a Ge dangling bond (backed by two Ge and one O) near the interface of HfO2 on Ge(001), 0.4 Å into the Ge from interface 2, the lower (001) face of Ge against HfO2, total charge 0, reaction: Ge• + HF → Ge-F + H
functional: r2SCAN+rVV10
remark: one path at one site in one model; may include a change elsewhere in the stack; not checked against measurements
ΔE(∞), reactants and products each at infinite separation: 1.39 eV

SiO2 on Si0.5Ge0.5(001) pseudomorphic to Si, Si dangling bond (backed by two Si and one Ge, a centre of the Pb family) near the interface, 0.9 Å into the Si0.5Ge0.5 from interface 1, total charge 0, reaction: Si• + H2 → Si-H + H
functional: HISS
remark: one path at one site in one model; the same calculation in HSE06 missed its lab check
ΔE(∞), reactants and products each at infinite separation: 1.03 eV

Si dangling bond (back-bonded to two Ge and one O) near the HfO2/SiO2/Si0.75Ge0.25(001) interface with Si0.75Ge0.25 strained to Si, 0.4 Å into the Si0.75Ge0.25 from interface 4, the lower (001) face of Si0.75Ge0.25 against SiO2, total charge 0, reaction: Si• + HF → Si-F + H
functional: LC-ωPBE
remark: one path at one site in one model; an end point may not be fully relaxed; not checked against measurements
ΔE(∞), reactants and products each at infinite separation: -0.47 eV

Si dangling bond back-bonded to three O atoms near the interface of SiO2 on Si0.75Ge0.25(001) strained to Si, 3.6 Å into the amorphous SiO2 from interface 2, total charge 0, reaction: Si• + HCl → Si-Cl + H
functional: LC-ωPBE
remark: one path at one site in one model; an end point may not be fully relaxed; not checked against measurements
ΔE(∞), reactants and products each at infinite separation: -0.38 eV

trivalent Si center back-bonded to two Si atoms and one O atom near the interface of Si(001)/SiO2/HfO2, 0.6 Å into the Si from interface 1, the upper (001) face of Si against SiO2, total charge 0, reaction: Si• + H2 → Si-H + H
functional: RPBE
remark: one path at one site in one model; the same calculation in HSE06 missed its lab check
ΔE(∞), reactants and products each at infinite separation: 1.26 eV

In dangling bond with two P and one O back bonds near the interface between Al2O3 and In-terminated InP(001), 0.4 Å into the InP from interface 2, the lower cation-terminated (001) face of InP against Al2O3, total charge 0, reaction: In• + HCl → In-Cl + H
functional: HSE06
remark: one path at one site in one model; the dangling bond's spin starts on another atom; may include a change elsewhere in the stack; not checked against measurements
ΔE(∞), reactants and products each at infinite separation: 0.88 eV

C adatom dangling bond above a second-layer C, backed by three Si, near the SiO2/4H-SiC interface on the polar faces, 0.5 Å into the amorphous SiO2 from interface 1, the Si face, (0001), of 4H-SiC against SiO2, total charge 0, reaction: C• + HF → C-F + H
functional: r2SCAN+rVV10
remark: one path at one site in one model; an end point may not be fully relaxed; not checked against measurements
ΔE(∞), reactants and products each at infinite separation: 1.14 eV

•Ga≡As3 defect near the Al2O3/In0.5Ga0.5As(110) interface, 0.8 Å into the In0.5Ga0.5As from interface 2, the lower (110) face of In0.5Ga0.5As against Al2O3, total charge 0, reaction: Ga• + HF → Ga-F + H
functional: r2SCAN
remark: one path at one site in one model; not checked against measurements
ΔE(∞), reactants and products each at infinite separation: 0.57 eV

O_3≡Ge• center near the Ge(001)/nitrided GeO2 interface, 5.1 Å into the amorphous GeO2 from interface 1, total charge 0, reaction: Ge• + HCl → Ge-Cl + H
functional: r2SCAN
remark: one path at one site in one model; not checked against measurements
ΔE(∞), reactants and products each at infinite separation: 0.79 eV

a Ga dangling bond (backed by three N) near the interface of Si3N4 on the polar faces of Al0.25Ga0.75N, 0.6 Å into the Al0.25Ga0.75N from interface 1, the metal face, (0001), of Al0.25Ga0.75N against Si3N4, total charge 0, reaction: Ga• + HF → Ga-F + H
functional: HISS
remark: one path at one site in one model; a carrier stays in the bands, so the reacting atoms have another charge; not checked against measurements
ΔE(∞), reactants and products each at infinite separation: -0.38 eV

germanium dangling bond with two Si back-bonds and one Ge back-bond near the SiO2/Si0.25Ge0.75(001) interface, Si0.25Ge0.75 relaxed, 0.9 Å into the Si0.25Ge0.75 from interface 1, total charge 0, reaction: Ge• + HCl → Ge-Cl + H
functional: HISS
remark: one path at one site in one model; not checked against measurements
ΔE(∞), reactants and products each at infinite separation: 1.02 eV

a Si dangling bond (backed by three Si) near the interface of HfO2 on Si(001), 0.7 Å into the Si from interface 2, the lower (001) face of Si against HfO2, total charge 0, reaction: Si-H + HCl → Si-Cl + H2
functional: r2SCAN+rVV10
remark: one path at one site in one model; not checked against measurements
ΔE(∞), reactants and products each at infinite separation: -1.08 eV

Si DB with Si_2O backbonding near the Al2O3/Si(001) interface, 0.6 Å into the Si from interface 1, the upper (001) face of Si against Al2O3, total charge 0, reaction: Si• + HCl → Si-Cl + H
functional: HSE06
remark: one path at one site in one model; not checked against measurements
ΔE(∞), reactants and products each at infinite separation: 1.08 eV